First-principles data

harmonic transition-state theory on optB88-vdW//rev-vdW-DF2 gives the reaction Ta(NH3)Cp(CO)2* → Ta(NH2)Cp(CO)2* + H* on N-terminated ε-TaN(10-11) (remark: the same calculation in rev-vdW-DF2 missed its lab check on barriers; a bond is so stretched that an adsorbate may be little more than its pieces; a pose with a barely broken bond is lower) a log10(k1/s⁻¹), forward step, T = 200 °C of 6.0, a log10(k1/s⁻¹), forward step, T = 300 °C of 7.1 and a log10(k1/s⁻¹), forward step, T = 400 °C of 7.9.
harmonic transition-state theory on optB88-vdW//rev-vdW-DF2 gives the dissociation of adsorbed N₂H₄ into adsorbed NH₂NH and H on CH₂CHCHCH₂-precovered Ru(0001) (2.0 CH₂CHCHCH₂ per nm²) (lateral cell area: 1.02 nm²) (remark: the same calculation in rev-vdW-DF2 missed its lab check on clean surfaces' barriers) a log10(k1/s⁻¹), forward step, T = 200 °C of 7.2, a log10(k1/s⁻¹), forward step, T = 300 °C of 8.3, a log10(k1/s⁻¹), forward step, T = 400 °C of 9.1 and a base-10 logarithm of the per-site reverse rate constant in s⁻¹ at 300 °C and unit coverages of 1.4.
harmonic transition-state theory on r2SCAN+rVV10//rev-vdW-DF2 predicts that the reaction Si3H8* + Cl* → SiH3SiH2SiH2* + HCl* on Ru/Si-terminated CsCl-type RuSi(110) precovered with 7.2 Cl per nm² (0.97 nm² cell) (remark: the same calculation in rev-vdW-DF2 missed its lab check on clean surfaces' barriers; the surface itself rearranges; the layer rearranges into a higher form than its reference, and a lower one may exist; it may split as it lands; the barrier may be too high, as the path starts above the reactants' lowest state; the barrier may be too low, as DFT didn't follow the whole path) has a log10 of the site-normalized forward rate constant in s⁻¹ at unit coverages, 200 °C of -15.0, a log10 of the site-normalized forward rate constant in s⁻¹ at unit coverages, 300 °C of -9.9 and a log10 of the site-normalized forward rate constant in s⁻¹ at unit coverages, 400 °C of -6.4.
harmonic transition-state theory on optB88-vdW//rev-vdW-DF2 gives the reaction MoHCp2* → MoCp2* + H* on Si-terminated hexagonal MoSi2(10-11) (remark: the same calculation in rev-vdW-DF2 missed its lab check on barriers; the surface itself rearranges) a log10(k1/s⁻¹), forward step, T = 200 °C of 10.1, a log10(k1/s⁻¹), forward step, T = 300 °C of 10.7, a log10(k1/s⁻¹), forward step, T = 400 °C of 11.1 and a base-10 logarithm of the per-site reverse rate constant in s⁻¹ at 300 °C and unit coverages of 4.0.
harmonic transition-state theory on optB88-vdW//rev-vdW-DF2 predicts that *CH₃OH → *CH₂OH + *H on Ni₂Al₃(101̄1) (Al-terminated) (remark: the same calculation in rev-vdW-DF2 missed its lab check on barriers) has a log10(k1/s⁻¹), forward step, T = 200 °C of -1.6, a log10(k1/s⁻¹), forward step, T = 300 °C of 0.7, a log10(k1/s⁻¹), forward step, T = 400 °C of 2.3, a base-10 logarithm of the per-site reverse rate constant in s⁻¹ at 300 °C and unit coverages of -4.6 and a log10 of the reaction probability per incident gas molecule at 300 °C of -7.4.
harmonic transition-state theory on rev-vdW-DF2 gives the reaction CH₃C(O)₂CHC(CH₂)O* + O* → CH₃C(O)₂CC(CH₂)O* + OH* on the Mo(111) surface (remark: this method missed its lab check on barriers) a log10 of the site-normalized forward rate constant in s⁻¹ at unit coverages, 200 °C of -2.6, a log10 of the site-normalized forward rate constant in s⁻¹ at unit coverages, 300 °C of 0.2, a log10 of the site-normalized forward rate constant in s⁻¹ at unit coverages, 400 °C of 2.1 and a base-10 logarithm of the per-site reverse rate constant in s⁻¹ at 300 °C and unit coverages of 4.0.
harmonic transition-state theory on r2SCAN+rVV10//rev-vdW-DF2 gives the reaction SiHCl3* → SiCl3* + H* on Ni/Si-terminated NiSi(111) precovered with 2.6 PF3 per nm² (1.16 nm² cell) (remark: the same calculation in rev-vdW-DF2 missed its lab check on clean surfaces' barriers; may be too fast, as any rise to the separated fragments isn't counted) a log10(k1/s⁻¹), forward step, T = 200 °C of 4.0, a log10(k1/s⁻¹), forward step, T = 300 °C of 5.3, a log10(k1/s⁻¹), forward step, T = 400 °C of 6.3 and a base-10 logarithm of the reaction probability per incident gas molecule at 300 °C, if not blocked by the layer of -7.6.
harmonic transition-state theory on RPBE//rev-vdW-DF2 predicts that Al(CH₃)₃(ads) → Al(CH₃)₂(ads) + CH₃(ads) on Al-terminated ZrAl3-type ZrAl₃(110) (remark: it probably has a faster way to split; further bonds break past the saddle) has a log10(k1/s⁻¹), forward step, T = 200 °C of 12.7, a log10(k1/s⁻¹), forward step, T = 300 °C of 12.7, a log10(k1/s⁻¹), forward step, T = 400 °C of 12.7, a base-10 logarithm of the per-site reverse rate constant in s⁻¹ at 300 °C and unit coverages of 10.4 and a log10 of the reaction probability per incident gas molecule at 300 °C of -3.0.
harmonic transition-state theory on rev-vdW-DF2 gives the reaction CH3C(O)2CHC(CH3)O* → acac* + O* on Ir(100) (acac: acetylacetonate) (remark: this method missed its lab check on barriers) a log10(k1/s⁻¹), forward step, T = 200 °C of 12.2, a log10(k1/s⁻¹), forward step, T = 300 °C of 12.5, a log10(k1/s⁻¹), forward step, T = 400 °C of 12.6 and a base-10 logarithm of the per-site reverse rate constant in s⁻¹ at 300 °C and unit coverages of 8.1.
harmonic transition-state theory on r2SCAN+rVV10//rev-vdW-DF2 gives the reaction (Cp)* → cyclo[CCHCHCHCH]* + H* on Ni-terminated δ-Ni2Si(100) (axes b < a < c) precovered with 15.3 Si per nm² (lateral cell area: 1.05 nm²) (remark: the same calculation in rev-vdW-DF2 missed its lab check on clean surfaces' barriers; the surface itself rearranges; the barrier may be too high, as the path starts above the reactants' lowest state) a log10(k1/s⁻¹), forward step, T = 200 °C of 1.0, a log10(k1/s⁻¹), forward step, T = 300 °C of 3.3 and a log10(k1/s⁻¹), forward step, T = 400 °C of 5.0.
harmonic transition-state theory on r2SCAN+rVV10//rev-vdW-DF2 gives the H₂* + O* → OH* + H* step on the Si-terminated (110) facet of Mo₅Si₃ (remark: the same calculation in rev-vdW-DF2 missed its lab check on barriers; DFT didn't follow the whole path) a log10 of the site-normalized forward rate constant in s⁻¹ at unit coverages, 200 °C of 0.8, a log10 of the site-normalized forward rate constant in s⁻¹ at unit coverages, 300 °C of 2.2, a log10 of the site-normalized forward rate constant in s⁻¹ at unit coverages, 400 °C of 3.2 and a base-10 logarithm of the per-site reverse rate constant in s⁻¹ at 300 °C and unit coverages of 2.8.
harmonic transition-state theory on r2SCAN+rVV10//rev-vdW-DF2 predicts that the reaction Co(NO)* → Co* + NO* on Co/Si-terminated CoSi2(110) (remark: the same calculation in rev-vdW-DF2 missed its lab check on barriers) has a log10(k1/s⁻¹), forward step, T = 200 °C of 8.9, a log10(k1/s⁻¹), forward step, T = 300 °C of 9.7, a log10(k1/s⁻¹), forward step, T = 400 °C of 10.4 and a base-10 logarithm of the per-site reverse rate constant in s⁻¹ at 300 °C and unit coverages of 5.2.
harmonic transition-state theory on r2SCAN+rVV10//rev-vdW-DF2 predicts that CHC(a) → CH(a) + C(a) on the rhodium (100) surface (remark: the same calculation in rev-vdW-DF2 missed its lab check on barriers) has a log10(k1/s⁻¹), forward step, T = 200 °C of 1.4, a log10(k1/s⁻¹), forward step, T = 300 °C of 3.4, a log10(k1/s⁻¹), forward step, T = 400 °C of 4.8 and a base-10 logarithm of the per-site reverse rate constant in s⁻¹ at 300 °C and unit coverages of -5.4.
harmonic transition-state theory on RPBE//rev-vdW-DF2 gives the reaction OOH* → O2* + H* on Pt(111) a log10(k1/s⁻¹), forward step, T = 200 °C of 7.6, a log10(k1/s⁻¹), forward step, T = 300 °C of 8.5, a log10(k1/s⁻¹), forward step, T = 400 °C of 9.0 and a base-10 logarithm of the per-site reverse rate constant in s⁻¹ at 300 °C and unit coverages of 9.2.
harmonic transition-state theory on rev-vdW-DF2 gives the reaction AlH(acac)* → Al(acac)* + H* on Al/Cu-terminated θ-CuAl2(101) (acac: acetylacetonate) (remark: this method missed its lab check on barriers) a log10(k1/s⁻¹), forward step, T = 200 °C of 7.0, a log10(k1/s⁻¹), forward step, T = 300 °C of 8.5, a log10(k1/s⁻¹), forward step, T = 400 °C of 9.5 and a base-10 logarithm of the per-site reverse rate constant in s⁻¹ at 300 °C and unit coverages of 10.7.
harmonic transition-state theory on optB88-vdW//rev-vdW-DF2 gives the dissociation of Ta(CH₃)₃Cl₂* into Ta(CH₃)₂Cl₂* and CH₃* on the Al-terminated Al₃Ta(110) slab precovered by C₂H₅ at 5.0 per nm² (lateral cell area: 1.4 nm²) (remark: the same calculation in rev-vdW-DF2 missed its lab check on clean surfaces' barriers; the barrier may be too high, as the path starts above the reactants' lowest state; a lower path may have been missed; may be too fast, as any rise to the separated fragments isn't counted; DFT didn't follow the whole path) a log10(k1/s⁻¹), forward step, T = 200 °C of -4.3, a log10(k1/s⁻¹), forward step, T = 300 °C of -1.5, a log10(k1/s⁻¹), forward step, T = 400 °C of 0.5 and a base-10 logarithm of the reaction probability per incident gas molecule at 300 °C, if not blocked by the layer of -13.8.